HSE06 run on tetragonal SrTiO3 (space group I4/mcm), Os on Ti's site, charge +3, spin 1/2, about C1 symmetry, nucleus: Sr with 12 O at 2.67 to 2.89 Å, 3.45 Å from the atom with the most spin, mean of 2 alike (remark: some of the distortion may be the host's own; the isotropic part lacks core polarization) finished: ⁸⁷Sr hyperfine principal value A_1 (ordered by increasing magnitude) = -0.68 MHz, strontium-87 hyperfine tensor eigenvalue with the middle absolute value = -0.72 MHz, ⁸⁷Sr hyperfine principal component A_zz (largest in magnitude) = -1.37 MHz
HSE06 run on polar orthorhombic HfO₂ (space group Pca2₁, no. 29), (V_O–Sr_Hf) defect complex, charge +1, spin 1/2, on the O site with 3 Hf at a mean 2.10 Å, about C1 symmetry, nucleus: Sr with 7 O at 2.30 to 2.72 Å, part of the defect, 2.67 Å from the atom with the most spin (remark: this charge is never the stable one; the electron may be partly the host's own; the isotropic part lacks core polarization) finished: ⁸⁷Sr hyperfine principal value A_1 (ordered by increasing magnitude) = 0.01 MHz, strontium-87 hyperfine tensor eigenvalue with the middle absolute value = -0.02 MHz, ⁸⁷Sr hyperfine principal component A_zz (largest in magnitude) = -4.90 MHz